Computed values

We ran r²SCAN+rVV10 on Tl₂Sb₃Te₆ in R-3m, No. 166 and found that its magnetic moment per atom is 0.00 μ_B/atom.
When AlGeTe₃ in P-31m, No. 162 is calculated with r²SCAN+rVV10, the lattice thermal conductivity along the most conductive direction at 300 K (BTE, r2SCAN) is 5.03 W/(m·K).